DFT results

Sn5(BF4)F9 (P21/c, No. 14) was studied in r²SCAN+rVV10, where its formation energy equals -2.60 eV per atom. Heusler Ni2NbGa (Fm-3m) was studied in r²SCAN, where its formation energy equals -0.36 eV per atom. Li2HfN2 (P-3m1) was studied in r²SCANh, where its formation energy equals -1.37 eV per atom. Within r²SCAN, Y4ZrN5 (I4/m, No. 87) is found to have a formation energy of -1.97 eV per atom. Ca3CuZr4(AsO4)8 (Fmm2, No. 42) was studied in B3LYP, where its formation energy equals -2.17 eV per atom. Bi2S6O21 (P-1, No. 2) was studied in r²SCAN, where its formation energy equals -1.36 eV per atom. V2SiO7 (Pa-3, No. 205) was studied in r²SCAN, where its formation energy equals -2.58 eV per atom. Within r²SCAN, Gd2RuCd (P4/mmm, No. 123) is found to have a formation energy of -0.34 eV per atom.